Computed values

Task: estimate the DFT-r2SCAN result for GaS (gallium(II) sulfide) [P-6m2].
Answer: powder d_eff 13.5 pm/V, largest nonlinear optical coefficient d with fundamental and second harmonic polarised in the same direction 19.5 pm/V and Miller's delta 0.114 pm/V

Task: estimate the DFT-r2SCAN result for BaAl4S7 [Pmn2_1].
Answer: powder d_eff 2.65 pm/V, largest nonlinear optical coefficient d with fundamental and second harmonic polarised in the same direction 5.24 pm/V and Miller's delta 0.059 pm/V

Q: What does DFT-r2SCAN give for Zn3Sb4O6F6 [I-43m]?
A: The powder d_eff is 1.06 pm/V, the largest nonlinear optical coefficient d with fundamental and second harmonic polarised in the same direction is 1.44 pm/V, the refractive index n is 1.863 and the Miller's delta is 0.070 pm/V.

Task: estimate the DFT-r2SCAN result for Ag4HgGe2S7 [Cc].
Answer: powder d_eff 32.2 pm/V, largest nonlinear optical coefficient d with fundamental and second harmonic polarised in the same direction 57.3 pm/V and Miller's delta 0.136 pm/V

Q: What does DFT-r2SCAN give for Li2CuSb [F-43m]?
A: The powder d_eff is 118 pm/V, the largest nonlinear optical coefficient d with fundamental and second harmonic polarised in the same direction is 161 pm/V, the refractive index n is 3.826 and the Miller's delta is 0.046 pm/V.

Task: estimate the DFT-r2SCAN result for YInTe3 [Ama2].
Answer: powder d_eff 34.5 pm/V, largest nonlinear optical coefficient d with fundamental and second harmonic polarised in the same direction 61.4 pm/V and Miller's delta 0.118 pm/V

Q: What does DFT-r2SCAN give for Mg2ZnO3 [Cmc2_1]?
A: The powder d_eff is 1.77 pm/V, the largest nonlinear optical coefficient d with fundamental and second harmonic polarised in the same direction is 4.13 pm/V and the Miller's delta is 0.173 pm/V.

Q: What does DFT-r2SCAN give for SrAl4O7 (strontium dialuminate) [Pmn2_1]?
A: The powder d_eff is 0.31 pm/V, the largest nonlinear optical coefficient d with fundamental and second harmonic polarised in the same direction is 0.60 pm/V and the Miller's delta is 0.067 pm/V.